DFT results

## Li2CaHfO4 in I-4m2
DFT (PBEsol) results
calculated lowest direct bandgap: 4.00 eV

## Ca6Sn5Si7O30 in P-1
r2SCANh results
calculated band gap Eg: 5.07 eV

## CoRuO4 in Cmmm
r2SCAN+U results
cell volume per atom: 9.5 Å^3/atom

## TlCrSe2 in P63/mmc
BEEF-vdW results
calculated density: 6.97 g/cm³
total density of states (TDOS) at EF: 0.15 per eV per atom

## Cs2Te in P4/nmm
DFT (PBE) results
calculated lowest direct bandgap: 1.68 eV
expt.: Cs2Te (Pnma): band gap 3.3 eV

## MnFeAs2 in C2/m
DFT (r2SCAN) results
cell volume per atom: 16.1 Å^3/atom

## Cr3TeBr6F in P3m1
r2SCAN+rVV10 results
total magnetic moment per atom: 0.82 Bohr magnetons per atom

## TiVMn in Cmcm, double counting: fixed, kelvin: 600
PBEsol+DMFT at 600 K with a fixed double counting results
spectral weight on magnetic ions normalised to the total at the poorer edge of the DMFT energy gap, assigned 0 if there is no gap or a broad band sets it: 0.0 %
average long-lived magnetic moment of the Mn atoms from DMFT: 0.3 μB